Calculations on FeCm2SbO7 in Imma with r²SCAN+U shifted to the HSE06 gap yield a refractive index along the a axis at 589 nm of 2.21, an index of refraction along b at a wavelength of 589 nm of 2.14 and a c-axis refractive index at 589 nm of 2.16.

Calculations on Y2Rh2ZnAl in Ibam, No. 72 with r2SCAN yield a mean atomic volume of 19.3 Å³/atom.

With r2SCAN, we obtain for LaYCo in Cm, No. 8 a plasma frequency of 1.32 eV, a √⟨v_F²⟩ of 1.50 ×10⁵ m/s, a product of electrical resistivity ρ and carrier mean free path λ of 45.9 ×10⁻¹⁶ Ω m², a lowest plasma frequency ω_p of 0.98 eV, a maximum plasma frequency of 1.71 eV and a resistivity–mean free path product along the best axis of 30.3 ×10⁻¹⁶ Ω m².

Calculations on Zr4GeC2Sb in P-6m2, No. 187 with r2SCAN yield a mean Bader effective charge Q_B of Zr of 1.66 e, a mean Bader effective charge Q_B of Ge of -1.20 e, a mean Bader effective charge Q_B of C of -2.19 e and a mean Bader effective charge Q_B of Sb of -1.07 e.